Simulation summary

HSE06 hybrid DFT run on cubic ordered Mg₀.₁₂₅Zn₀.₈₇₅Se in F4̄3m, sodium in an interstitial position, atomically ordered alloy finished: distance from the Na atom to its nearest neighbour, Zn (charge +1) = 2.69 Å